Formula & Space group & Method & C33 [GPa] & C44 [GPa] & C66 [GPa] \\
\hline
tetragonal cerium vanadate & I4₁/amd & PBE+D3 & 279 & 39.1 & 10.9 \\